First-principles data

crystal	space group	theory	result
rhombohedral UBi3Rb3Te8	R-3m	r2SCAN+rVV10	n-type DOS effective mass 3.3 m_e; effective DOS N_c (T = 300 K) 1.5e+20 cm^-3; energy offset of the next same-spin conduction band 0.00 eV; effective mass of holes 14 m_e; hole density-of-states effective mass 12 m_e; valence band effective density of states N_v at 300 K 1.1e+21 cm^-3
monoclinic Sr2V2O13Se3	P21/c	r2SCAN	n-type DOS effective mass 9.8 m_e; effective DOS N_c (T = 300 K) 7.7e+20 cm^-3; energy separation between the two lowest conduction bands 0.00 eV; effective mass of holes 26 m_e; hole density-of-states effective mass 14 m_e; valence band effective density of states N_v at 300 K 1.4e+21 cm^-3
rhombohedral Eu2TeI2	R-3m	r2SCAN+rVV10	n-type DOS effective mass 1.7 m_e; effective DOS N_c (T = 300 K) 5.5e+19 cm^-3; energy offset of the next same-spin conduction band 1.34 eV; spin splitting between the conduction band edges 0.46 eV; effective mass of holes 5.5 m_e; hole density-of-states effective mass 5.2 m_e
monoclinic CoSrF4	P21	r2SCAN+U	n-type DOS effective mass 49 m_e; effective DOS N_c (T = 300 K) 8.5e+21 cm^-3; energy offset of the next same-spin conduction band 0.00 eV; hole density-of-states effective mass 35 m_e; valence band effective density of states N_v at 300 K 5.2e+21 cm^-3; separation of the two highest valence bands in the VBM spin channel 0.00 eV
Cs2LiSbCl6	Fm-3m	r2SCAN+rVV10	n-type DOS effective mass 2.3 m_e; effective DOS N_c (T = 300 K) 8.7e+19 cm^-3; energy separation between the two lowest conduction bands 0.38 eV; effective mass of holes 1.4 m_e; hole density-of-states effective mass 5.2 m_e; valence band effective density of states N_v at 300 K 3e+20 cm^-3
orthorhombic CaNa5Br7	Cmcm	r2SCAN+rVV10	n-type DOS effective mass 2.1 m_e; effective DOS N_c (T = 300 K) 7.6e+19 cm^-3; energy separation between the two lowest conduction bands 0.00 eV; effective mass of holes 2.5 m_e; hole density-of-states effective mass 2.4 m_e; valence band effective density of states N_v at 300 K 9.2e+19 cm^-3
orthorhombic CuHo2KSe4	Cmcm	r2SCAN+rVV10	n-type DOS effective mass 0.95 m_e; effective DOS N_c (T = 300 K) 2.3e+19 cm^-3; energy separation between the two lowest conduction bands 0.00 eV; effective mass of holes 0.68 m_e; hole density-of-states effective mass 0.87 m_e; valence band effective density of states N_v at 300 K 2e+19 cm^-3
rhombohedral Re2NiBa4O12	R-3m	r2SCAN+U	n-type DOS effective mass 5.7 m_e; effective DOS N_c (T = 300 K) 3.4e+20 cm^-3; energy offset of the next same-spin conduction band 0.06 eV; spin splitting between the conduction band edges 0.02 eV; effective mass of holes 3.1 m_e; hole density-of-states effective mass 7.9 m_e
triclinic C9H14N2O2	P-1	r2SCAN+rVV10	n-type DOS effective mass 12 m_e; effective DOS N_c (T = 300 K) 1e+21 cm^-3; energy separation between the two lowest conduction bands 0.03 eV; effective mass of holes 5.3 m_e; hole density-of-states effective mass 7.2 m_e; valence band effective density of states N_v at 300 K 4.8e+20 cm^-3
tetragonal ZrRb2IBr5	I4mm	r2SCAN+rVV10	n-type DOS effective mass 6.3 m_e; effective DOS N_c (T = 300 K) 3.9e+20 cm^-3; energy separation between the two lowest conduction bands 0.00 eV; effective mass of holes 1.2 m_e; hole density-of-states effective mass 2.6 m_e; valence band effective density of states N_v at 300 K 1.1e+20 cm^-3
monoclinic UBa2Cs3S6	C2/m	r2SCAN+rVV10	n-type DOS effective mass 5.8 m_e; effective DOS N_c (T = 300 K) 3.5e+20 cm^-3; energy offset of the next same-spin conduction band 0.00 eV; spin splitting between the conduction band edges 0.46 eV; hole density-of-states effective mass 19 m_e; valence band effective density of states N_v at 300 K 2e+21 cm^-3
Ba2Np3S8	C2/m	r2SCAN+rVV10	n-type DOS effective mass 10 m_e; effective DOS N_c (T = 300 K) 8e+20 cm^-3; energy offset of the next same-spin conduction band 0.00 eV; spin splitting between the conduction band edges 0.87 eV; effective mass of holes 8.0 m_e; hole density-of-states effective mass 7.3 m_e
KLuBeS3	Cmcm	r2SCAN	n-type DOS effective mass 0.69 m_e; effective DOS N_c (T = 300 K) 1.4e+19 cm^-3; energy separation between the two lowest conduction bands 0.44 eV; effective mass of holes 0.81 m_e; hole density-of-states effective mass 1.7 m_e; valence band effective density of states N_v at 300 K 5.5e+19 cm^-3
beta-ZnCePO	-	r2SCAN	n-type DOS effective mass 9.1 m_e; effective DOS N_c (T = 300 K) 6.9e+20 cm^-3; energy offset of the next same-spin conduction band 0.00 eV; effective mass of holes 29 m_e; hole density-of-states effective mass 18 m_e; valence band effective density of states N_v at 300 K 2e+21 cm^-3
cubic PbRb2Br6	Fm-3m	r2SCAN+rVV10	n-type DOS effective mass 0.22 m_e; effective DOS N_c (T = 300 K) 2.6e+18 cm^-3; energy separation between the two lowest conduction bands 4.80 eV; effective mass of holes 1.6 m_e; hole density-of-states effective mass 6.1 m_e; valence band effective density of states N_v at 300 K 3.8e+20 cm^-3
CaSn2O4	Imma	r2SCAN	n-type DOS effective mass 0.61 m_e; effective DOS N_c (T = 300 K) 1.2e+19 cm^-3; energy separation between the two lowest conduction bands 0.91 eV; effective mass of holes 0.88 m_e; hole density-of-states effective mass 1.5 m_e; valence band effective density of states N_v at 300 K 4.6e+19 cm^-3
TlPbFeF6	P3	r2SCAN+U	n-type DOS effective mass 27 m_e; effective DOS N_c (T = 300 K) 3.5e+21 cm^-3; energy offset of the next same-spin conduction band 0.01 eV; effective mass of holes 3.6 m_e; hole density-of-states effective mass 4.8 m_e; valence band effective density of states N_v at 300 K 2.6e+20 cm^-3
trigonal NpLiKBr6	P-31c	r2SCAN+rVV10	n-type DOS effective mass 18 m_e; effective DOS N_c (T = 300 K) 2e+21 cm^-3; energy offset of the next same-spin conduction band 0.00 eV; hole density-of-states effective mass 17 m_e; valence band effective density of states N_v at 300 K 1.7e+21 cm^-3; separation of the two highest valence bands in the VBM spin channel 0.00 eV
monoclinic ScP3O9	Cc	r2SCAN	n-type DOS effective mass 6.7 m_e; effective DOS N_c (T = 300 K) 4.4e+20 cm^-3; energy separation between the two lowest conduction bands 0.02 eV; effective mass of holes 5.7 m_e; hole density-of-states effective mass 8.7 m_e; valence band effective density of states N_v at 300 K 6.5e+20 cm^-3
trigonal PuRhPbO6	P-31c	r2SCAN	n-type DOS effective mass 12 m_e; effective DOS N_c (T = 300 K) 1.1e+21 cm^-3; energy offset of the next same-spin conduction band 0.03 eV; effective mass of holes 5.5 m_e; hole density-of-states effective mass 8.0 m_e; valence band effective density of states N_v at 300 K 5.7e+20 cm^-3
kesterite SnBeCu2Se4	-	r2SCAN	n-type DOS effective mass 0.12 m_e; effective DOS N_c (T = 300 K) 1.1e+18 cm^-3; energy separation between the two lowest conduction bands 1.53 eV; effective mass of holes 0.82 m_e; hole density-of-states effective mass 1.9 m_e; valence band effective density of states N_v at 300 K 6.7e+19 cm^-3
tetragonal TaIrMgO6	P42nm	r2SCAN	n-type DOS effective mass 10 m_e; effective DOS N_c (T = 300 K) 8.2e+20 cm^-3; energy offset of the next same-spin conduction band 0.00 eV; effective mass of holes 6.3 m_e; hole density-of-states effective mass 10 m_e; valence band effective density of states N_v at 300 K 8.1e+20 cm^-3
rhombohedral PbCs4Cl6	R-3c	r2SCAN+rVV10	n-type DOS effective mass 1.0 m_e; effective DOS N_c (T = 300 K) 2.6e+19 cm^-3; energy separation between the two lowest conduction bands 0.26 eV; effective mass of holes 9.7 m_e; hole density-of-states effective mass 12 m_e; valence band effective density of states N_v at 300 K 1e+21 cm^-3
GdLuV2O8	I-4m2	r2SCAN	n-type DOS effective mass 0.79 m_e; effective DOS N_c (T = 300 K) 1.8e+19 cm^-3; energy offset of the next same-spin conduction band 0.57 eV; spin splitting between the conduction band edges 0.06 eV; effective mass of holes 5.2 m_e; hole density-of-states effective mass 6.9 m_e
orthorhombic CuLaCaSe3	Pnma	r2SCAN+rVV10	n-type DOS effective mass 1.5 m_e; effective DOS N_c (T = 300 K) 4.8e+19 cm^-3; energy separation between the two lowest conduction bands 0.06 eV; effective mass of holes 0.71 m_e; hole density-of-states effective mass 0.75 m_e; valence band effective density of states N_v at 300 K 1.6e+19 cm^-3
hexagonal Tb3WO9B	P63	r2SCAN	n-type DOS effective mass 2.8 m_e; effective DOS N_c (T = 300 K) 1.2e+20 cm^-3; energy separation between the two lowest conduction bands 0.21 eV; effective mass of holes 3.4 m_e; hole density-of-states effective mass 6.4 m_e; valence band effective density of states N_v at 300 K 4.1e+20 cm^-3
tetragonal Nb2TiBi2PbSrO12	I4mm	r2SCAN	n-type DOS effective mass 0.89 m_e; effective DOS N_c (T = 300 K) 2.1e+19 cm^-3; energy separation between the two lowest conduction bands 0.16 eV; effective mass of holes 1.0 m_e; hole density-of-states effective mass 2.3 m_e; valence band effective density of states N_v at 300 K 8.6e+19 cm^-3
Sc2AlMoO6	R3	r2SCAN+U	n-type DOS effective mass 6.0 m_e; effective DOS N_c (T = 300 K) 3.7e+20 cm^-3; energy offset of the next same-spin conduction band 0.16 eV; effective mass of holes 6.5 m_e; hole density-of-states effective mass 7.8 m_e; valence band effective density of states N_v at 300 K 5.4e+20 cm^-3
monoclinic Ga2Ba4O7	P21/c	r2SCAN	n-type DOS effective mass 0.42 m_e; effective DOS N_c (T = 300 K) 6.8e+18 cm^-3; energy separation between the two lowest conduction bands 0.46 eV; effective mass of holes 7.9 m_e; hole density-of-states effective mass 7.3 m_e; valence band effective density of states N_v at 300 K 4.9e+20 cm^-3
cubic Pd3Zr3Sb4	I-43d	r2SCAN	n-type DOS effective mass 0.75 m_e; effective DOS N_c (T = 300 K) 1.6e+19 cm^-3; energy separation between the two lowest conduction bands 0.00 eV; effective mass of holes 1.3 m_e; hole density-of-states effective mass 7.2 m_e; valence band effective density of states N_v at 300 K 4.9e+20 cm^-3
AgCO2N3	Pbcm	r2SCAN	n-type DOS effective mass 3.6 m_e; effective DOS N_c (T = 300 K) 1.7e+20 cm^-3; energy separation between the two lowest conduction bands 0.15 eV; effective mass of holes 5.2 m_e; hole density-of-states effective mass 6.7 m_e; valence band effective density of states N_v at 300 K 4.4e+20 cm^-3
monoclinic LiCsSO4	-	r2SCAN	n-type DOS effective mass 0.54 m_e; effective DOS N_c (T = 300 K) 9.8e+18 cm^-3; energy separation between the two lowest conduction bands 0.92 eV; effective mass of holes 15 m_e; hole density-of-states effective mass 14 m_e; valence band effective density of states N_v at 300 K 1.3e+21 cm^-3